an isolated pair of neutral Ti and I atoms, lowest electronic state found, classical scattering by the repulsive part of the potential, by centre-of-mass energy; scalar-relativistic Hartree-Fock (remark: not checked against measurements); momentum-transfer cross section at 100 eV: 5.01 Å²; momentum-transfer cross section at 300 eV: 2.99 Å²; momentum-transfer cross section at 1000 eV: 1.50 Å²; momentum-transfer cross section at 3000 eV: 0.759 Å²
isolated neutral He–Br diatomic system, lowest-lying state found, classical elastic scattering, repulsive part of the interaction, vs. relative kinetic energy; scalar-relativistic r2SCAN (remark: not checked against measurements); momentum-transfer cross section at 100 eV: 1.45 Å²; momentum-transfer cross section at 300 eV: 0.712 Å²; momentum-transfer cross section at 1000 eV: 0.263 Å²; momentum-transfer cross section at 3000 eV: 0.0938 Å²
isolated neutral V–Sb diatomic system, lowest-lying state found, classical elastic scattering, repulsive part of the interaction, vs. relative kinetic energy; scalar-relativistic ωB97M-V (remark: not checked against measurements); momentum-transfer cross section at 100 eV: 4.64 Å²; momentum-transfer cross section at 300 eV: 2.82 Å²; momentum-transfer cross section at 1000 eV: 1.45 Å²; momentum-transfer cross section at 3000 eV: 0.755 Å²
isolated neutral Br–W diatomic system, lowest-lying state found, classical elastic scattering, repulsive part of the interaction, vs. relative kinetic energy; scalar-relativistic LDA (remark: not checked against measurements); momentum-transfer cross section at 100 eV: 4.83 Å²; momentum-transfer cross section at 300 eV: 3.12 Å²; momentum-transfer cross section at 1000 eV: 1.75 Å²; momentum-transfer cross section at 3000 eV: 0.980 Å²
an isolated pair of neutral Ge and As atoms, lowest electronic state found, classical scattering by the repulsive part of the potential, by centre-of-mass energy; scalar-relativistic LDA (remark: not checked against measurements); momentum-transfer cross section at 100 eV: 3.74 Å²; momentum-transfer cross section at 300 eV: 2.37 Å²; momentum-transfer cross section at 1000 eV: 1.34 Å²; momentum-transfer cross section at 3000 eV: 0.692 Å²
isolated neutral Co–Sn diatomic system, lowest-lying state found, classical elastic scattering, repulsive part of the interaction, vs. relative kinetic energy; scalar-relativistic ωB97M-V (remark: not checked against measurements); momentum-transfer cross section at 100 eV: 4.39 Å²; momentum-transfer cross section at 300 eV: 2.76 Å²; momentum-transfer cross section at 1000 eV: 1.47 Å²; momentum-transfer cross section at 3000 eV: 0.789 Å²
isolated neutral Sc–Co diatomic system, lowest-lying state found, classical elastic scattering, repulsive part of the interaction, vs. relative kinetic energy; scalar-relativistic CCSD(T) (remark: not checked against measurements); momentum-transfer cross section at 100 eV: 2.87 Å²; momentum-transfer cross section at 300 eV: 1.79 Å²; momentum-transfer cross section at 1000 eV: 0.992 Å²; momentum-transfer cross section at 3000 eV: 0.497 Å²
isolated neutral Kr–Au diatomic system, lowest-lying state found, classical elastic scattering, repulsive part of the interaction, vs. relative kinetic energy; scalar-relativistic LDA (remark: not checked against measurements); momentum-transfer cross section at 100 eV: 5.05 Å²; momentum-transfer cross section at 300 eV: 3.30 Å²; momentum-transfer cross section at 1000 eV: 1.90 Å²; momentum-transfer cross section at 3000 eV: 1.04 Å²
isolated neutral N–Os diatomic system, lowest-lying state found, classical elastic scattering, repulsive part of the interaction, vs. relative kinetic energy; scalar-relativistic ωB97M-V (remark: not checked against measurements); momentum-transfer cross section at 100 eV: 2.61 Å²; momentum-transfer cross section at 300 eV: 1.66 Å²; momentum-transfer cross section at 1000 eV: 0.872 Å²; momentum-transfer cross section at 3000 eV: 0.418 Å²
isolated neutral Tc–W diatomic system, lowest-lying state found, classical elastic scattering, repulsive part of the interaction, vs. relative kinetic energy; scalar-relativistic MP2 (remark: not checked against measurements; less sure, as one determinant describes the pair poorly; far from CCSD(T), as second order isn't enough); momentum-transfer cross section at 100 eV: 4.58 Å²
isolated neutral Cs–Ir diatomic system, lowest-lying state found, classical elastic scattering, repulsive part of the interaction, vs. relative kinetic energy; scalar-relativistic CCSD(T) (remark: not checked against measurements); momentum-transfer cross section at 100 eV: 5.69 Å²; momentum-transfer cross section at 300 eV: 3.85 Å²
isolated neutral Zn–Mo diatomic system, lowest-lying state found, classical elastic scattering, repulsive part of the interaction, vs. relative kinetic energy; scalar-relativistic Hartree-Fock (remark: not checked against measurements); momentum-transfer cross section at 100 eV: 4.26 Å²; momentum-transfer cross section at 300 eV: 2.57 Å²; momentum-transfer cross section at 1000 eV: 1.41 Å²; momentum-transfer cross section at 3000 eV: 0.763 Å²
isolated neutral Cu–Rh diatomic system, lowest-lying state found, classical elastic scattering, repulsive part of the interaction, vs. relative kinetic energy; scalar-relativistic Hartree-Fock (remark: not checked against measurements); momentum-transfer cross section at 100 eV: 4.05 Å²; momentum-transfer cross section at 300 eV: 2.53 Å²; momentum-transfer cross section at 1000 eV: 1.40 Å²; momentum-transfer cross section at 3000 eV: 0.772 Å²
isolated neutral Ga–Sn diatomic system, lowest-lying state found, classical elastic scattering, repulsive part of the interaction, vs. relative kinetic energy; scalar-relativistic r2SCAN (remark: not checked against measurements); momentum-transfer cross section at 100 eV: 4.46 Å²; momentum-transfer cross section at 300 eV: 2.89 Å²; momentum-transfer cross section at 1000 eV: 1.60 Å²; momentum-transfer cross section at 3000 eV: 0.839 Å²
isolated neutral Ne–Mn diatomic system, lowest-lying state found, classical elastic scattering, repulsive part of the interaction, vs. relative kinetic energy; scalar-relativistic CCSD(T) (remark: not checked against measurements); momentum-transfer cross section at 100 eV: 2.61 Å²; momentum-transfer cross section at 300 eV: 1.38 Å²; momentum-transfer cross section at 1000 eV: 0.657 Å²; momentum-transfer cross section at 3000 eV: 0.296 Å²
an isolated pair of neutral N and Ca atoms, lowest electronic state found, classical scattering by the repulsive part of the potential, by centre-of-mass energy; scalar-relativistic ωB97M-V (remark: not checked against measurements; the basis may hold a barely bound electron too tightly); momentum-transfer cross section at 300 eV: 1.17 Å²; momentum-transfer cross section at 1000 eV: 0.512 Å²; momentum-transfer cross section at 3000 eV: 0.202 Å²
isolated neutral S–Hg diatomic system, lowest-lying state found, classical elastic scattering, repulsive part of the interaction, vs. relative kinetic energy; scalar-relativistic Hartree-Fock (remark: not checked against measurements); momentum-transfer cross section at 100 eV: 4.25 Å²; momentum-transfer cross section at 300 eV: 2.65 Å²; momentum-transfer cross section at 1000 eV: 1.45 Å²; momentum-transfer cross section at 3000 eV: 0.734 Å²
isolated neutral Al–Y diatomic system, lowest-lying state found, classical elastic scattering, repulsive part of the interaction, vs. relative kinetic energy; scalar-relativistic CCSD(T) (remark: not checked against measurements); momentum-transfer cross section at 100 eV: 3.91 Å²; momentum-transfer cross section at 300 eV: 2.17 Å²; momentum-transfer cross section at 1000 eV: 1.03 Å²; momentum-transfer cross section at 3000 eV: 0.481 Å²
isolated neutral Pd–Tl diatomic system, lowest-lying state found, classical elastic scattering, repulsive part of the interaction, vs. relative kinetic energy; scalar-relativistic LDA (remark: not checked against measurements); momentum-transfer cross section at 100 eV: 5.65 Å²; momentum-transfer cross section at 300 eV: 3.71 Å²; momentum-transfer cross section at 1000 eV: 2.14 Å²; momentum-transfer cross section at 3000 eV: 1.21 Å²
isolated neutral H–Ti diatomic system, lowest-lying state found, classical elastic scattering, repulsive part of the interaction, vs. relative kinetic energy; scalar-relativistic r2SCAN (remark: not checked against measurements); momentum-transfer cross section at 100 eV: 0.800 Å²; momentum-transfer cross section at 300 eV: 0.355 Å²; momentum-transfer cross section at 1000 eV: 0.110 Å²; momentum-transfer cross section at 3000 eV: 0.0295 Å²
isolated neutral Cu–Ag diatomic system, lowest-lying state found, classical elastic scattering, repulsive part of the interaction, vs. relative kinetic energy; scalar-relativistic MP2 (remark: not checked against measurements); momentum-transfer cross section at 100 eV: 4.25 Å²
isolated neutral Sc–Y diatomic system, lowest-lying state found, classical elastic scattering, repulsive part of the interaction, vs. relative kinetic energy; scalar-relativistic ωB97M-V (remark: not checked against measurements); momentum-transfer cross section at 100 eV: 4.17 Å²; momentum-transfer cross section at 300 eV: 2.52 Å²; momentum-transfer cross section at 1000 eV: 1.29 Å²; momentum-transfer cross section at 3000 eV: 0.625 Å²
isolated neutral Nb–Hf diatomic system, lowest-lying state found, classical elastic scattering, repulsive part of the interaction, vs. relative kinetic energy; scalar-relativistic r2SCAN (remark: not checked against measurements); momentum-transfer cross section at 100 eV: 4.74 Å²; momentum-transfer cross section at 300 eV: 3.16 Å²; momentum-transfer cross section at 1000 eV: 1.86 Å²; momentum-transfer cross section at 3000 eV: 1.04 Å²
isolated neutral Sr–Lu diatomic system, lowest-lying state found, classical elastic scattering, repulsive part of the interaction, vs. relative kinetic energy; scalar-relativistic Hartree-Fock (remark: not checked against measurements); momentum-transfer cross section at 100 eV: 5.30 Å²; momentum-transfer cross section at 300 eV: 3.26 Å²; momentum-transfer cross section at 1000 eV: 1.80 Å²; momentum-transfer cross section at 3000 eV: 1.00 Å²